According to DFT (r2SCAN), a neutral La-on-Y antisite in Mg5LaY2 in I4/mmm (40-atom cell) has a DOS within ~0.4 eV of EF of 0.721 states/eV per atom.

According to DFT (r2SCAN), a germanium-on-iridium substitution in IrSn in P-3m1 (1 in 18) has a DOS within ~0.4 eV of EF of 0.426 states/eV per atom.

According to DFT (LDA), BiSb3Te6 in C2 has a DOS within ~0.4 eV of EF of 0.576 states/eV per atom.

According to BLYP, a calcium-on-barium substitution in BaTiBi3 in P63/mmc (1 in 6) has a DOS within ~0.4 eV of EF of 0.654 states/eV per atom.

At the hybrid DFT (HSE06) level, neutral interstitial nitrogen in Sc6Ga2O in Fm-3m (36-atom cell) shows a DOS within ~0.4 eV of EF of 0.735 states/eV per atom.

At the r2SCAN+D3(BJ) level, a silver-on-tantalum substitution (6-fold site) in Ta3B2 in P4/mbm (1 in 24) shows a DOS within ~0.4 eV of EF of 0.290 states/eV per atom.

At the DFT (r2SCAN) level, Pb4Bi2IBr in P2/m shows a DOS within ~0.4 eV of EF of 0.057 states/eV per atom and an E_mix (ref. Pb2BiI and Pb2BiBr, both R-3m) of 5.019 meV per atom.

At the N12 level, a neutral indium-on-aluminum antisite in In2AlBSb4 in P1 (32-atom cell) shows a DOS within ~0.4 eV of EF of 0.099 states/eV per atom.

According to DFT-PBEsol, Mg2Pt3Si in R-3m has a DOS within ~0.4 eV of EF of 0.260 states/eV per atom, a Voigt–Reuss–Hill shear modulus of 74.47 GPa, an E_Hill of 194.4 GPa, a second-order elastic constant C11 of 297.2 GPa, a second-order elastic constant C12 of 102.9 GPa and a second-order elastic constant C13 of 97.25 GPa.

According to HSE03, W2Mo13 in P-1 has a DOS within ~0.4 eV of EF of 0.485 states/eV per atom.

At the hybrid DFT (HSE06) level, W substituting for Mo (next to 2 N) in Ta3Mo3CN3 in P4mm (1 in 12) shows a DOS within ~0.4 eV of EF of 0.300 states/eV per atom.

According to r2SCAN+rVV10, an iron-on-chromium substitution in TaCrGa in C2/m (1 in 12) (remark: doubtful) has a DOS within ~0.4 eV of EF of 0.686 states/eV per atom, a spin polarisation near the Fermi level of 1.28 %, a net magnetic moment of the simulation cell (spin only) of 4.303 μB and a largest on-site spin moment of 2.400 μB.